First-principles data

r²SCAN+D3(BJ) predicts that AgNCO (Cmcm) (at 6 GPa) has a longest O–X distance (X = first-shell neighbor) of 1.241 Å and a ΔV/V_0 of -14.57 %.
GGA-PBEsol gives orthorhombic KNaTa2O6 (Amm2, orthorhombic) a longest O–X distance (X = first-shell neighbor) of 2.001 Å.
r2SCAN meta-GGA gives monoclinic Ba2Si3O8 (P21, monoclinic) (+1.5% equibiaxial strain in (001)) a longest O–X distance (X = first-shell neighbor) of 1.672 Å and a relative change in the (001) interplanar spacing of -1.085 %.
HSE06 hybrid DFT predicts that orthorhombic Ge2N2O (Cmc21, orthorhombic) (+1.5% uniaxial strain parallel to [100]) has a longest O–X distance (X = first-shell neighbor) of 1.756 Å and a mean ε_trans of -0.312 %.
HSE06+D3 gives triclinic C6H4F8N2O6 (P-1, triclinic) (+0.8% equibiaxial strain in (100)) a longest O–X distance (X = first-shell neighbor) of 1.424 Å and a relative change in the (100) interplanar spacing of -0.175 %.
HSE06+D3 predicts that monoclinic C4H8N2O3 (P21, monoclinic) (pressurized to 3 GPa) has a longest O–X distance (X = first-shell neighbor) of 1.260 Å and a ΔV/V_0 of -9.658 %.
r²SCAN+rVV10 gives alpha-MoO3 (+0.8% equibiaxial strain in (100)) a longest O–X distance (X = first-shell neighbor) of 1.953 Å and a relative change in the (100) interplanar spacing of -1.077 %.
GGA-PBEsol predicts that orthorhombic SrCu2O3 (Pmmn, orthorhombic) (-0.8% equibiaxial strain in (010)) has a longest O–X distance (X = first-shell neighbor) of 1.946 Å and a relative change in the (010) interplanar spacing of 0.507 %.